Simulation summary

crystal & symmetry & functional & rigidity modulus [GPa] & Young modulus [GPa] & ν & density [g/cm^3] & B [GPa] & Ranganathan–Ostoja-Starzewski anisotropy index & observed \\
\hline
Ca2Ba2SbAsO & No. 107 & r2SCAN+rVV10 & 31.3 & 77.1 & 0.23 & 4.75 & 47.4 & 0.58 & - \\
Al3IrY3Si2 & No. 189 & DFT-r2SCAN & 78.7 & 189 & 0.20 & 5.69 & 106 & 0.33 & - \\
MnS3O9 & No. 9 & r2SCAN+U & 8.2 & 21.3 & 0.30 & 2.57 & 13.3 & 4.7 & - \\
ErAsTe & No. 62 & DFT-r2SCAN & 48.0 & 118 & 0.23 & 8.28 & 71.6 & 0.24 & - \\
MoRhPt6 & C2/m & DFT-r2SCAN & 115 & 304 & 0.32 & 18.9 & 282 & 0.34 & - \\
NiZnAg2F6 & No. 2 & r2SCAN+U & 16.9 & 47.9 & 0.42 & 6.14 & 95.9 & 9.0 & - \\
HfTiNbSn & P4mm & DFT-r2SCAN & 54.3 & 143 & 0.31 & 9.32 & 126 & 0.75 & - \\
YHfAg4 & P4/mmm & DFT-r2SCAN & 36.6 & 98.3 & 0.34 & 9.81 & 104 & 3.7 & - \\
GdAsTe & Pnma & r2SCAN+rVV10 & 47.2 & 116 & 0.22 & 7.79 & 69.8 & 0.27 & - \\
NiY4Se3 & No. 65 & DFT-r2SCAN & 41.9 & 105 & 0.26 & 5.68 & 71.9 & 0.47 & - \\
NiFeLaSi2 & No. 119 & DFT-r2SCAN & 68.5 & 170 & 0.24 & 6.17 & 110 & 0.37 & - \\
RuNb5 & No. 123 & DFT-r2SCAN & 53.6 & 148 & 0.38 & 9.10 & 200 & 0.38 & - \\
Ag4Mg2ScY & No. 166 & DFT-r2SCAN & 25.8 & 69.4 & 0.35 & 6.37 & 75.2 & 0.64 & - \\
CrWV & No. 63 & DFT-r2SCAN & 109 & 288 & 0.32 & 11.8 & 263 & 0.29 & - \\
BiSrLi & No. 62 & r2SCAN+rVV10 & 26.6 & 63.0 & 0.19 & 5.88 & 33.0 & 0.28 & - \\
RuCaO4 & No. 141 & DFT-r2SCAN & 25.4 & 68.6 & 0.35 & 3.85 & 75.7 & 2.0 & - \\
Rh9YSr2 & No. 166 & DFT-r2SCAN & 49.7 & 134 & 0.34 & 9.22 & 143 & 0.77 & - \\
ordered Zr2Ga2.5Al0.5 & No. 83 & DFT-r2SCAN & 69.5 & 170 & 0.23 & 6.68 & 104 & 0.35 & - \\
Cr2ZrTaO8 & Cmmm & r2SCAN+U & 109 & 282 & 0.29 & 6.33 & 224 & 1.8 & - \\
InPt2Sc2 & No. 127 & DFT-r2SCAN & 44.0 & 118 & 0.34 & 10.4 & 125 & 0.13 & - \\
V2Ca2SrO8 & No. 148 & DFT-r2SCAN & 42.8 & 112 & 0.31 & 3.89 & 98.0 & 0.77 & - \\
Cr4InCuTe8 & No. 216 & r2SCAN+rVV10 & 25.5 & 66.9 & 0.31 & 6.25 & 58.8 & 0.20 & - \\
RhSr2As & No. 38 & r2SCAN+rVV10 & 19.0 & 50.2 & 0.33 & 5.45 & 47.3 & 0.86 & - \\
PdCoTe4 & No. 10 & r2SCAN+rVV10 & 26.8 & 69.4 & 0.29 & 7.94 & 50.1 & 1.5 & - \\
VKCs2F6 & No. 166 & r2SCAN+U & 19.2 & 49.8 & 0.29 & 4.22 & 40.0 & 0.36 & VKCs2F6 (elpasolite, Fm-3m): density = 4.2 g/cm³ (powder) \\
SnRu2Mg2Ge & No. 99 & DFT-r2SCAN & 43.3 & 111 & 0.28 & 6.56 & 86.1 & 0.69 & - \\
GaAu2Sb & No. 160 & DFT-r2SCAN & 16.3 & 46.1 & 0.41 & 11.4 & 88.1 & 1.3 & - \\
BaGe6 & No. 63 & DFT-r2SCAN & 38.3 & 93.5 & 0.22 & 5.89 & 54.4 & 0.19 & - \\
ThSO7Te & No. 14 & r2SCAN+rVV10 & 33.9 & 84.9 & 0.25 & 6.12 & 53.4 & 0.85 & - \\
La6SiP2Se3 & No. 12 & r2SCAN+rVV10 & 42.1 & 106 & 0.26 & 5.65 & 72.8 & 1.2 & - \\
Hf3Ru4Al & R-3m & DFT-r2SCAN & 103 & 266 & 0.29 & 12.6 & 213 & 0.16 & - \\
Pd3Ca2Si & No. 166 & DFT-r2SCAN & 40.2 & 107 & 0.33 & 6.51 & 104 & 0.90 & - \\